## trigonal Pd2AuTe3Se3 (P31m)
r²SCAN+rVV10 results
⟨σ_abs⟩/V over the 700–1350 nm band for a small sphere in H₂O: 2.6 μm² per μm³
⟨σ_abs⟩/V over the 400–700 nm band for a small sphere in H₂O: 13.2 μm² per μm³

## Ba2PdAl7 (P4mm)
r2SCAN results
⟨σ_abs⟩/V over the 700–1350 nm band for a small sphere in H₂O: 5.5 μm² per μm³
⟨σ_abs⟩/V over the 400–700 nm band for a small sphere in H₂O: 14.3 μm² per μm³

## orthorhombic BaPdAs2 (barium palladium arsenide) (Cmcm)
r2SCAN results
⟨σ_abs⟩/V over the 700–1350 nm band for a small sphere in H₂O: 7.0 μm² per μm³
⟨σ_abs⟩/V over the 400–700 nm band for a small sphere in H₂O: 24.0 μm² per μm³

## tetragonal PtGaAl intermetallic (P4/nmm)
r2SCAN results
⟨σ_abs⟩/V over the 700–1350 nm band for a small sphere in H₂O: 1.6 μm² per μm³
⟨σ_abs⟩/V over the 400–700 nm band for a small sphere in H₂O: 35.4 μm² per μm³

## cubic Lu2NiZn intermetallic (Fm-3m)
r2SCAN results
⟨σ_abs⟩/V over the 700–1350 nm band for a small sphere in H₂O: 8.5 μm² per μm³
⟨σ_abs⟩/V over the 400–700 nm band for a small sphere in H₂O: 21.2 μm² per μm³

## orthorhombic Mg2Cu intermetallic (Pnma)
r²SCAN+rVV10 results
⟨σ_abs⟩/V over the 700–1350 nm band for a small sphere in H₂O: 2.0 μm² per μm³
⟨σ_abs⟩/V over the 400–700 nm band for a small sphere in H₂O: 10.8 μm² per μm³

## hexagonal Mg3NiPt2Sn3 intermetallic (P-62m)
r2SCAN results
⟨σ_abs⟩/V over the 700–1350 nm band for a small sphere in H₂O: 5.1 μm² per μm³
⟨σ_abs⟩/V over the 400–700 nm band for a small sphere in H₂O: 16.3 μm² per μm³

## cubic CaCdIn6 intermetallic (Fm-3m), wavelength: 633, thickness: 10
PBEsol results
⟨σ_abs⟩/V over the 700–1350 nm band for a small sphere in H₂O: 1.1 μm² per μm³
⟨ε2^inter⟩ (λ = 800–2500 nm): 75.1

## tetragonal RbCdIn7 intermetallic (P4/mmm)
r²SCAN+rVV10 results
⟨σ_abs⟩/V over the 700–1350 nm band for a small sphere in H₂O: 2.1 μm² per μm³
⟨σ_abs⟩/V over the 400–700 nm band for a small sphere in H₂O: 10.1 μm² per μm³

## B20 ReSi
r2SCAN results
⟨σ_abs⟩/V over the 700–1350 nm band for a small sphere in H₂O: 7.7 μm² per μm³
⟨σ_abs⟩/V over the 400–700 nm band for a small sphere in H₂O: 9.9 μm² per μm³

## monoclinic CdSb7As (Cm), wavelength: 633, thickness: 10
r²SCAN+rVV10 results
⟨σ_abs⟩/V over the 700–1350 nm band for a small sphere in H₂O: 2.3 μm² per μm³
⟨ε2^inter⟩ (λ = 800–2500 nm): 46.0

## tetragonal NbMo2Al intermetallic (P4_2/mmc)
r2SCAN results
⟨σ_abs⟩/V over the 700–1350 nm band for a small sphere in H₂O: 3.5 μm² per μm³
⟨σ_abs⟩/V over the 400–700 nm band for a small sphere in H₂O: 9.2 μm² per μm³